Computed values

Crystal  Space group  Theory  Remark  Formation energy from the elements [eV atom⁻¹]  observed
boron phosphide  R-3m, No. 166  r²SCAN  -  -0.39  BP (cubic, F-43m): formation enthalpy = -27.6 kcal/mol (298 K)
GaAl2As3  P31m  LDA  doubtful: it includes the strain energy of another functional's geometry  -0.43  -